Simulation summary

1. MoNi₃/zinc oxide (000-1) Schottky junction: r²SCAN with HSE06 band edges (remark: this method failed its lab check) electron injection barrier 0.19 eV, hole injection barrier 2.31 eV
2. Pt3Sn(111) on LiGaO2(010) (β-NaFeO2 structure): r²SCAN+rVV10 with HSE06 band edges electron injection barrier 2.32 eV